Calculated properties

Task: estimate the DD-PBE0 on HSE06 geometries result for a N vacancy defect paired with a Ga vacancy defect in alpha-GaN (charge +2, spin 1, about Cs symmetry, nucleus: Ga with 4 N at 1.93 to 1.94 Å, 1.93 Å from the atom with the most spin, mean of 2 alike) (remark: the sign means little, as η is near 1).
Answer: ⁶⁹Ga nuclear quadrupole coupling eQV_zz/h -6.00 MHz

Q: What does DD-PBE0 on HSE06 geometries give for N on the O site paired with N on the O site in beta-Ga₂O₃ (space group C2/m, no. 12) (charge -1, spin 1/2, on the O site with 3 Ga at a mean 1.87 Å and the O site with 3 Ga at a mean 1.87 Å, about C2h symmetry, nucleus: Ga with 1 N at 1.90 Å and 5 O at 1.97 to 2.15 Å, 1.9 Å from the atom with the most spin, mean of 2 alike) (remark: this charge is never the stable one)?
A: The ⁶⁹Ga nuclear quadrupole coupling eQV_zz/h is -35.7 MHz and the net unpaired spin inside the atomic Voronoi polyhedron is -0.001 electrons.

Q: What does r2SCAN on HSE06 geometries give for N on O's site next to Sn on Ga's site in InGaZnO4 (space group P2/m) (Ga and Zn ordered in rows, charge +1, spin 1/2, on the O site with 2 Ga and 2 Zn at a mean 2.03 Å, about C1 symmetry, nucleus: Ga with 4 O at 1.86 to 2.23 Å and 1 N at 1.92 Å, 1.92 Å from the atom with the most spin)?
A: The ⁶⁹Ga nuclear quadrupole coupling eQV_zz/h is 17.5 MHz and the net unpaired spin inside the atomic Voronoi polyhedron is -0.009 electrons.